HSE06 ΔSCF on r²SCAN geometries gives the B-H pair (B$_\text{Mg}$–H$_\text{i}$) in MgO (magnesium oxide) [Fm$\bar{3}$m, No. 225] (charge 0, atom: O with 5 Mg at 1.95 to 2.07 Å, 2.1 Å from the defect) (remark: such values missed their lab check) a core-level O 1s binding-energy shift (relative to the perfect crystal) of -0.92 eV.
HSE06 ΔSCF predicts that an O atom (bonded to 1 Si at 1.63 Å, 1 Hf at 2.17 Å and 1 Zr at 2.21 Å; 0.5 Å into the amorphous SiO2 from the SiO2/Hf0.5Zr0.5O2 interface nearest the channel's upper face) in a stack of Hf$_{0.5}$Zr$_{0.5}$O$_2$/SiO$_2$ on a (001)-oriented silicon substrate (remark: atoms' shifts narrowly missed their lab check; one small model of the interface) has a core-level O 1s binding-energy shift (relative to the mean line inside the amorphous SiO2 on the channel's upper face) of -0.61 eV.
r²SCAN ΔSCF predicts that an O atom (bonded to 4 Hf at 2.13 to 2.37 Å; 2.0 Å from the defect's centre; 4.5 Å into the monoclinic HfO2(010) from the electrode's outer plane) at an O vacancy (4.4 Å into the monoclinic HfO2(010) from the electrode's outer plane) in a stack of m-phase HfO$_2$(010) film between TiN(001) contacts with 7.5 added oxygen atoms per square nanometer (remark: atoms' shifts narrowly missed their lab check; one small model of the interface) has a core-level O 1s binding-energy shift (relative to the same atom without the defect) of 0.74 eV.
HSE06 ΔSCF predicts that an O atom (bonded to 1 H at 0.96 Å and 2 Al at 1.89 to 1.99 Å; bonded to the added H; 2.6 Å into the amorphous Al2O3 from the interface) at interstitial H (charge +1; 1.9 Å into the amorphous Al2O3 from the interface) in a stack of amorphous HfO2 on amorphous Al2O3 (remark: atoms' shifts narrowly missed their lab check; one small model of the interface; the band offset between the layers probably has the wrong sign) has a core-level O 1s binding-energy shift (relative to the mean line inside the amorphous HfO2 without the defect) of 3.31 eV.
r²SCAN ΔSCF gives a C-for-La substitution (C$_\text{La}$) in hexagonal lanthanum oxide (charge +1, on the O site with 4 La at 2.37 to 2.45 Å, atom: O with 1 C at 1.31 Å and 3 La at 2.68 to 2.98 Å, 1.3 Å from the defect) (remark: such values missed their lab check) a core-level O 1s binding-energy shift (relative to the same site in the perfect crystal) of 2.51 eV, a core-level O 1s binding-energy shift (relative to the mean over O's sites in the perfect crystal) of 2.64 eV, an initial-state part of the O 1s shift (relative to the same site in the perfect crystal) of 1.55 eV and a final-state (screening) part of the O 1s shift (relative to the same site in the perfect crystal) of 0.96 eV.
LAK ΔSCF on r²SCAN geometries predicts that a hydroxyl's O at interstitial H (charge -1; with two electrons trapped on metals) in amorphous indium-gallium oxide (1:2 In:Ga) (remark: a learned potential made the glass; without the cell's charged background, about 0.2 eV higher per unit of positive charge; some sites may ionize in a larger cell; most sites include a lasting rearrangement of the glass; most sites are probably less stable than at charge +1) has a core-level O 1s binding-energy shift (relative to its element's mean in the defect-free film, mean over 8 sites) of 0.88 eV, a core-level O 1s binding-energy shift (relative to its element's mean in the defect-free film, lowest of 8 sites) of 0.30 eV and a core-level O 1s binding-energy shift (relative to its element's mean in the defect-free film, highest of 8 sites) of 1.79 eV.
LAK ΔSCF on r²SCAN geometries predicts that an O atom (neighbours Ga at 1.85 Å (which has 4 O), Ga at 1.87 Å (4 O), Zn at 1.97 Å (5 O); 2.51 Å from the defect) at interstitial H (charge -1; as H on metal; nearest metals Ga at 1.6 Å, Zn at 2.5 Å, Ga at 2.7 Å, In at 2.9 Å and In at 3.3 Å) in a-InGaZnO (In:Ga:Zn = 1:4:1) (remark: not checked against measurements; a learned potential made the glass; usually not the lowest form at this charge; without the cell's charged background, about 0.2 eV higher per unit of positive charge) has a core-level O 1s binding-energy shift (relative to its element's mean in the defect-free film) of 0.26 eV.
HSE06 ΔSCF on r²SCAN geometries gives an O atom (neighbours Zn at 1.96 Å (which has 4 O), Zn at 2.02 Å (4 O), In at 2.26 Å (5 O), In at 2.27 Å (6 O); 2.52 Å from the defect) at an O vacancy (charge +2; the missing O was bonded to 2 In and 1 Zn; nearest metals In at 2.1 Å, Zn at 2.2 Å, In at 2.3 Å, Zn at 2.9 Å and In at 2.9 Å) in amorphous indium-zinc oxide (1:1 In:Zn) (remark: not checked against measurements; a learned potential made the glass; without the cell's charged background, about 0.2 eV higher per unit of positive charge) a core-level O 1s binding-energy shift (relative to its element's mean in the defect-free film) of 0.35 eV.